DFT results

third transition state in the aqueous cleavage of the Si-O bond of Si(OSi(OH)3)F2-OSi(OH)3 (a cluster model of SiO2) by acid hydrolysis with H3O⁺, 3 further explicit waters, etchant at 1 mol/L, associative path; at this point: H transfer | B3LYP-D4/C-PCM | Si-O bond distance (bond to the leaving group) 1.931 Å | imaginary frequency magnitude 307 cm⁻¹
SiO2 on Si0.5Ge0.5(001) strained to Si, Si dangling bond (backed by two Si and one Ge, a model of the Pb1 centre) near the interface, 1.0 Å into the Si0.5Ge0.5 from interface 1, total charge 0, reaction: Si• + HCl → Si-Cl + H | RPBE (remark: one path at one site in one model; a route with other bond changes is lower; not checked against measurements) | forward energy barrier 1.75 eV | reverse activation energy 0.28 eV
reaction Ni(CH2CHCH2)(Cp)* + H* → Ni(CH2CHCH2)* + CpH* on Al-terminated Ni2Al3(10-11) | r²SCAN+rVV10//rev-vdW-DF2 (remark: the same calculation in rev-vdW-DF2 missed its lab check; the path may rise further; only an estimate, as no saddle converged) | energy barrier measured from the isolated adsorbed reactants 0.49 eV
outward B diffusion at the Si-terminated h-MoSi2(10-11) surface, 1.4 B atoms/nm², from its most stable site 2.15 to 4.3 Å deep to that up to 2.15 Å deep | RPBE on rescaled rev-vdW-DF2 geometries (remark: not checked against measurements; the saddle leads to a state with a displaced host atom; not the effective barrier, as the route passes a lower minimum that would trap the atom) | transition-state energy relative to the initial state, excluding zero-point energy 0.53 eV
wurtzite AlN (P63mc), Hf on Al's site next to S on N's site, in its lowest form at each charge | DFT-r2SCAN (remark: not checked against measurements) | Ω_rel at q = 0 21.2 Å^3 | strain derivative of the formation energy in charge state 0 under tensile biaxial strain in the (001) plane -434 meV/% | formation energy change per unit tensile strain under [100] uniaxial stress, defect charge 0 -155 meV/%
non-crystalline In–Ga–Zn oxide with [In]:[Ga]:[Zn] = 2:3:1, O atom (bonded to 2 In, 1 Ga and 1 Zn; 3.40 Å from the defect) at an O vacancy (charge 0; the missing O was bonded to 2 In and 2 Ga; nearest metals Ga at 1.6 Å, In at 1.8 Å, In at 2.5 Å, Ga at 2.8 Å and Zn at 2.9 Å) | LAK on r²SCAN geometries (remark: such values missed their lab check; a learned potential made the glass) | ¹⁷O quadrupolar coupling constant C_Q 1.68 MHz
rhombohedral Pb2ZrTiO6 (R3m), substitutional rhenium impurity at the zirconium site (ReZr), with the pure elements as reservoirs | DFT-HSE06 (remark: a hybrid suits this metal reservoir poorly; not checked against measurements) | charge-state -1 formation energy (EF at the VB maximum) 10.00 eV | charge-state -2 formation energy (EF at the VB maximum) 13.44 eV
a shorted capacitor of wurtzite ZnO (0001) between CoAl(110) electrodes, 8 cation planes thick, CsCl-type CoAl strained to fit the film, single domain | PBEsol on r²SCAN+rVV10 geometries (remark: the same calculation in r2SCAN+rVV10 missed its lab check; an interface reacted; carriers spilled into the film in r2SCAN+rVV10, so barriers and fields reflect a pinned band edge, not the interface; includes any change in the interface's bonding) | switching-induced shift of the electron injection barrier (P away from minus toward the electrode) -0.98 eV
interstitial O near the interface of orthorhombic Hf0.5Zr0.5O2(100) on amorphous SiO2, 0.4 Å into the orthorhombic Hf0.5Zr0.5O2 from interface 2, bonded to 1 Hf + 1 Si + 1 Zr at charge +2, bonded to 1 Hf + 1 Si + 1 Zr at charge -2 | DFT-HSE06 (remark: one site in one model; a metastable level; the defect moves or rebonds away from this site; this method missed its lab check; includes rebonding) | Franck–Condon level for the -1 → -2 charge change, measured up from the VBM of orthorhombic Hf0.5Zr0.5O2 4.87 eV | relaxation energy after the vertical transition from charge -1 to -2 3.40 eV | mass-weighted distortion ΔQ (-1/-2) 15.8 amu^½ Å
formation of HCO* and H* from HCHO* on the Ir(111) slab with EtCp preadsorbed at a surface density of 1.9 nm⁻², 1.61 nm² cell | optB88-vdW//rev-vdW-DF2 (remark: the same calculation in rev-vdW-DF2 missed its lab check on clean surfaces' barriers; the saddle is mainly another motion than the bond's breaking) | forward activation barrier from the adsorbed reactant 0.16 eV | reverse reaction barrier with respect to separately adsorbed products 0.61 eV
inverse spinel Zn2SnO4 (P4122), substitutional nickel impurity at the tin site (NiSn) | DFT-HSE06 | d_min(Ni–O), q = +2 1.86 Å | distance of the Ni atom from the lattice site, charge +2 0.21 Å | d_min(Ni–O), q = 0 1.88 Å | distance of the Ni atom from the lattice site, charge 0 0.07 Å | d_min(Ni–O), q = -1 1.90 Å | distance of the Ni atom from the lattice site, charge -1 0.04 Å
H–Ge(100)(2×1) with one Ge–H bond per dimer atom, band of the N-C stretch of CH2 bonded to C and N (mixed with the rock of CH3 bonded to N; the higher in wavenumber of 2 such; one mode per cell) at the reacting site after the step Ge-H* + Hf(NEtMe)4 → Ge-Hf(NEtMe)3* + HNEtMe, 1.3 nm² cell | rev-vdW-DF2 (remark: not checked against measurements; the product may have lower forms) | IR intensity per cell with the field normal to the surface 14 km/mol
bare (110) face of RuAl, C atom (bonded to H, 2 C and Ru, and to Ru of the surface) of intact adsorbed (2,4-dimethylpentadienyl)(ethylcyclopentadienyl)ruthenium, coverage 1.00 per nm² | RPBE ΔSCF on r²SCAN+rVV10 geometries (remark: its lab check passed, but had no case like this; partly dissociated, with a bond stretched by over 18%) | binding energy of the C 1s photoemission line (zero at the Fermi level, calibrated using one measured line) 284.86 eV
wurtzite GaN (P63mc), magnesium-vacancy pair (MgGa–VGa), net spin 0 μB at charge 0 and 1 μB at charge -1, in a metastable form at charge -1 | DD-r²SCAN | (-/0) CTL above the VBM 2.02 eV | (-/0) CTL below the CBM 1.67 eV
ordered Hf0.5Zr0.5O2 (Pc), gallium-hydrogen pair (Ga(Hf)–H(i)), polar orthorhombic phase, Hf and Zr in alternate (001) planes, charge +1, spin 1/2, about C1 symmetry, nucleus: Zr with 7 O at 2.04 to 2.28 Å, 2.14 Å from the atom with the most spin | r²SCAN on HSE06 geometries (remark: a lower, rearranged state exists; the isotropic part lacks core polarization; in a test radical the isotropic part was over 25% off the all-electron value) | ⁹¹Zr anisotropic hyperfine coupling constant b (A∥ = a + 2b) -0.36 MHz
monoclinic InGaZnO4 (P2/m), gallium-zinc pair (GaZn–ZnGa), with its cations ordered, net spin 1 μB at charge +1 and 0 μB at charge 0, in a metastable form at charge 0 | DD-r²SCAN | total mass-weighted distortion ΔQ (+1/0) 3.06 amu^½ Å | maximum atomic displacement between charge states +1 and 0 0.17 Å